Simulation summary

According to PET-OMat-S (machine-learned potential), Cd3Ni2Zr (P6/mmm, #191) has an elastic constant C44 of 47.31 GPa, a Poisson's ratio (Hill average) of 0.330, a longitudinal speed of sound in a polycrystal of 4.398 km/s, a transverse speed of sound in a polycrystal of 2.218 km/s and an elastic Debye temperature of 281.5 K.